r2SCAN meta-GGA run on Cl substitutional for Si at the C11b WSi₂ (211) twin boundary, most stable site, one solute atom per 0.85 nm² finished: distance from the Cl solute to the nearest W atom = 2.38 angstrom, distance from the Cl solute to the nearest Si atom = 2.64 angstrom, atoms-in-molecules (AIM) charge of the Cl solute atom = -0.70 e, Cl solute Voronoi volume = 15.9 Å³